bare GaSb(110), etch step (*Sb)2(*SbF)GaF → the surface without it + GaF(g) (GaF leaving; once the site has reacted with 1 F2), 1.58 nm² cell / r2SCAN+rVV10 (remark: it's only for a move to another site; the saddle may be that of another motion) / Ga-Sb distance at the transition state (a bond that the reaction breaks, shortest of 3): 2.94 Å / Ga-Sb distance at the transition state (a bond that the reaction breaks, longest of 3): 5.16 Å / lower bound on the transition state's imaginary frequency: 91 cm-1